| formula | symmetry | system | theory | electron effective mass m* [m₀] |
|---|---|---|---|---|
| GeH3Cl | Cmc21 | at p = 1 GPa | rev-vdW-DF2 | 0.50 |
| RbMgLiTe2 | I-4m2 | - | WC | 0.20 |
| La2GeCl2 | R-3m | under biaxial strain of +2.4% in the (0001) plane, other dimensions fixed | rev-vdW-DF2 | 0.46 |
| MgSnC2N4 | R-3m | - | PBEsol | 0.60 |